Computed values

the gas-phase reaction HfCl2(NH2)2 → HfCl(NH2)2 + Cl; a collision-limit estimate on ωB97M-V//PBE0-D3(BJ) (remark: not checked against measurements); upper limit of log10 k∞ (k∞ in s⁻¹) at 200 °C -40.7; upper limit of log10 k∞ (k∞ in s⁻¹) at 300 °C -30.7; upper limit of log10 k∞ (k∞ in s⁻¹) at 400 °C -23.7
dehydrated amorphous SiO<sub>2</sub> with 1.4 free OH groups per nm² and strained, exposed Si atoms, MoO2Cl2 adsorbed on a full inhibitor layer of aniline (bound by aniline → C6H6N* + H*; 1.4 per nm²), less one molecule per cell,, slab cell with a surface area of 1.45 nm²; transition-state theory on rev-vdW-DF2//r2SCAN+rVV10 (remark: not checked against measurements; one patch of a glass that a learned potential made; the slab has a lower form; with estimated vibrations); Arrhenius activation energy E<sub>a</sub>,des for desorption of the intact molecule, T = 400 °C 0.57 eV; log10 k<sub>des</sub> (k<sub>des</sub> in s⁻¹) for desorption of the intact molecule at 250 °C 11.7; log10 k<sub>des</sub> (k<sub>des</sub> in s⁻¹) for desorption of the intact molecule at 400 °C 13.0
Zr(MeCp)2Me(OMe) adsorbed on hydroxylated α-Al2O3(0001), with 15.3 bridging OH per nm², intact molecule, surface coverage 0.73 nm^-2; r2SCAN+rVV10; min. d(H···O), H-bond with surface O-H as the donor 2.12 Å; largest change in Zr–O bond distance upon adsorption 0.048 Å; largest change in Zr–C bond distance upon adsorption 0.045 Å; largest change in C–O bond distance upon adsorption 0.018 Å
uncovered Ni(111) surface, reaction MoO2Cl2 → MoO2Cl* + Cl* (dissociative adsorption), lateral cell area of 0.83 nm²; r2SCAN+rVV10 (remark: not checked against measurements); reaction energy relative to the separated reactants -2.91 eV; best-site reaction energy, separated reactants to product (best of the sites found) -3.10 eV
homogeneous gas reaction Ti(CH<sub>3</sub>)Cl<sub>3</sub> + SiH<sub>2</sub> → Ti(SiH<sub>2</sub>CH<sub>3</sub>)Cl<sub>3</sub> (bond insertion); PBE0-D3(BJ)//ωB97X-D3(BJ) (remark: the same calculation in ωB97M-V missed its lab check on activation energies); enthalpy of the singlet transition state relative to the separated reactants at 298 K -11.1 kJ/mol
added Ru atom in a-Ru<sub>50</sub>Ti<sub>50</sub>, inserted into the largest voids, then relaxed, average over sites; PBEsol on r2SCAN geometries (remark: not checked against measurements; a learned potential made the glass; some hops don't start from their lowest state; the glass settled further at some sites; some hops end in hardly any well); E<sub>sol</sub> at the saddle point of the easiest hop, referenced to bulk Ru 0.71 eV
InGaZnO<sub>4</sub> in the amorphous state, Ga atom (bonded to 6 O; 2.68 Å from the defect) at interstitial H (charge +1; as a hydroxyl; nearest metals Zn at 2.2 Å, In at 2.6 Å, Ga at 2.7 Å, In at 2.8 Å and Ga at 2.9 Å); HSE06 on r2SCAN geometries (remark: such values missed their lab check; a learned potential made the glass); gallium-71 quadrupolar coupling C_Q 18.6 MHz
gas-phase electron-impact dissociative ionization RuF3(OH) + e⁻ → OH⁺ + RuF3 + 2e⁻; r2SCAN-D4//ωB97X-D3(BJ) (remark: not checked against measurements; a ground state's spin is unsure); 0 K thermochemical limit for the reaction 16.12 eV
a Si dangling bond (backed by two C and one N) near the interface of nitrided SiO2 on 4H-SiC(11-20), 0.6 Å into the 4H-SiC from interface 2, total charge 0, reaction: Si-H + H′2 → Si-H′ + HH′; r2SCAN meta-GGA (remark: one path at one site in one model; the same calculation in HSE06 missed its lab check); reactant-state energy measured from the neutral passivated site and a gas-phase H<sub>2</sub> molecule at infinite separation 0.68 eV; saddle-point energy measured from the neutral passivated site and a gas-phase H<sub>2</sub> molecule at infinite separation 2.74 eV; final-state energy minus the summed energies of the separate neutral passivated site and gas-phase H<sub>2</sub> molecule 0.12 eV
amorphous InGa<sub>3</sub>Zn<sub>2</sub>O<sub>8</sub> capped with amorphous HfO<sub>2</sub>, O atom (bonded to 2 Ga at 1.79 to 2.01 Å and 1 In at 2.14 Å; 3.7 Å from the defect's centre; 2.4 Å into the amorphous InGa3Zn2O8 from the interface) at an O vacancy (charge 0; 4.1 Å into the amorphous InGa3Zn2O8 from the interface) in a stack; HSE06 ΔSCF (remark: atoms' shifts narrowly missed their lab check; one small model of the interface; includes a wider rearrangement of the stack); O 1s CLS vs. mean BE inside defect-free a-InGa<sub>3</sub>Zn<sub>2</sub>O<sub>8</sub> -0.92 eV
an adlayer of C2H5 on Al-terminated Al3Ta(110), 1.4 nm² cell; r2SCAN+rVV10//rev-vdW-DF2 (remark: not checked against measurements); mean formation energy per adsorbate at 6.5 per nm², against CH<sub>4</sub>(g) and H<sub>2</sub>(g) 1.43 eV; mean formation energy per adsorbate at 7.2 per nm², against CH<sub>4</sub>(g) and H<sub>2</sub>(g) 1.61 eV
gas-phase reaction GeH3Et → GeH2 + C2H6; transition-state theory on PBE0-D3(BJ) (remark: not checked against measurements); log10 of the HPL rate constant k∞ in s⁻¹ at 200 °C -12.6; log10 of the HPL rate constant k∞ in s⁻¹ at 300 °C -7.9; log10 of the HPL rate constant k∞ in s⁻¹ at 400 °C -4.7
AlN (aluminum nitride) (No. 216), hydrogen interstitial at an intrinsic-type stacking fault with (111) fault plane, charge state +1; PBEsol on r2SCAN geometries (remark: not checked against measurements); minimum segregation energy over sites in the planar fault, for the side of the polar fault on which the defect has the lower energy, negative if bound to the fault 0.183 eV; minimum segregation energy over sites near the planar fault, for the side of the polar fault on which the defect has the lower energy, negative if bound to the fault 0.007 eV
slab model of the orthorhombic Pbcn HfO<sub>2</sub> (001) surface (free-standing, 6 cation layers), hkl relative to a 4.9 Å × 5.7 Å × 5.2 Å cell, unpassivated; HSE06 on r2SCAN+rVV10 geometries (remark: not checked against measurements; the k-mesh can miss a band edge); mean IE of the two faces 7.57 eV; electron affinity averaged over both surfaces 2.44 eV; calculated bandgap (counting any surface states) 5.13 eV
the aqueous cleavage of the Si-Si bond of Si(SiH3)(CH3)(OH)-SiH3 (a cluster model of silicon with carbon) by HF2⁻, 3 further explicit waters, etchant at 1 mol/L, associative path; DLPNO-CCSD(T)/CBS//B3LYP-D4 plus ωB97M-V/SMD solvation (remark: this method missed its lab check); Gibbs free energy of the reactant complex relative to the separated reactants at 25 °C 19.5 kJ/mol; activation free energy from the separated reactants to the first transition state (Si–F bond formation) at 25 °C 67.7 kJ/mol; Gibbs free energy of the first intermediate (adduct) relative to the separated reactants at 25 °C 55.7 kJ/mol; Gibbs free energy ΔG at 25 °C of the second transition state, in which the Si–Si bond breaks, referenced to infinitely separated reactants 73.8 kJ/mol; ΔG(separated reactants → Int2) at 25 °C, with the bond cleaved and a new substituent on the central atom 54.4 kJ/mol; Gibbs free energy of TS3 (3 H transfers) relative to the separated reactants at 25 °C 58.6 kJ/mol
ring-C6 adsorbed on Al-terminated Al3Ti(110), ring-C6: a ring of bare carbon atoms; optB88-vdW//rev-vdW-DF2 (remark: the same calculation in rev-vdW-DF2 missed its lab check; the surface itself rearranges); E<sub>f</sub> (vs. CH<sub>4</sub>(g), H<sub>2</sub>(g)) 10.30 eV